Si(110), with one H on each top Si atom, etch step (*Si)SiF3 + HF(g) → *SiH + SiF4(g) (HF breaking the last Si-Si back bond; once the site has reacted with 2 HF), 1.25 nm² cell / r2SCAN+rVV10 (remark: its k-points omit Γ, so the gap may be too wide; may include the relief of strain in an etched pit) / slab HOMO energy vs. vacuum after reaction, with any gas-phase product removed: -5.35 eV / bottom of the slab's unoccupied states relative to vacuum at the end of the step, with any evolved gas removed: -3.23 eV
α-cristobalite SiO₂(101) slab terminated by 4.9 single Si–OH groups per nm² of surface, etch step (*O)3SiF + HF(g) + iPrOH(g) → (*O)2SiF2 + *OH + CH3(CH(CH3)(OH))(g) (HF breaking the Si-O back bond, with iPrOH as the proton's relay), cell area 1.63 nm² / r2SCAN+rVV10 / slab HOMO energy vs. vacuum before the reaction step: -8.21 eV / pre-reaction lowest unoccupied energy level of the slab with respect to vacuum: -1.53 eV / outward dipole moment of the cell at the TS relative to the unreacted surface: 0.51 e Å